ε-Ag₃Sn, (100) facet by DFT (r2SCAN) => E_vac − EF 4.52 eV
InSbTe₃ in P2₁/m, No. 11, (001) facet by r2SCAN+rVV10 => E_vac − EF 5.00 eV
CuAl2-type diiron boride, (103) facet by DFT (r2SCAN) => E_vac − EF 4.41 eV [experiment: Fe2B (I4/mcm): work function = 3.3 eV]
Pb₈Te in I4/mmm, No. 139, (211) facet by DFT (r2SCAN) => E_vac − EF 3.88 eV
Fe₅Ir₇ in Cmmm, No. 65, (201) facet by DFT (r2SCAN) => E_vac − EF 5.22 eV
MgRhGe₂ in Cmcm, No. 63, (112) facet by DFT (r2SCAN) => E_vac − EF 4.23 eV
LiY₂AlO in P4/mmm, No. 123, (211) facet by DFT (r2SCAN) => E_vac − EF 2.99 eV
Zr₂Co₂In in P4/mbm, No. 127, (110) facet by DFT (r2SCAN) => E_vac − EF 4.03 eV
Er5Ge3N in P63/mcm, (0001) surface by r2SCAN+rVV10 => E_vac − EF 2.82 eV
beta-dimolybdenum nitride, (105) facet by DFT (r2SCAN) => E_vac − EF 3.83 eV [experiment: Mo2N (phase not stated): work function = 5.33 eV]
Hf₅Co in Cmcm, No. 63, (130) facet, spin-unpolarized by DFT (r2SCAN) => E_vac − EF 3.81 eV
CrGa₄ in Im3̄m, No. 229, (321) facet, spin-unpolarized by DFT (r2SCAN) => E_vac − EF 4.30 eV
beta′-Mg₉Si₅, (112̄3) facet by DFT (r2SCAN) => E_vac − EF 3.95 eV
Ti₆AuGa₅ in Immm, No. 71, (101) facet by DFT (r2SCAN) => E_vac − EF 4.06 eV
Hf₃NbC₄ in R3̄m, No. 166, (011̄8) facet by DFT (r2SCAN) => E_vac − EF 3.72 eV
PaPd₂Sn in Fm3̄m, No. 225, (111) facet by DFT (r2SCAN) => E_vac − EF 4.42 eV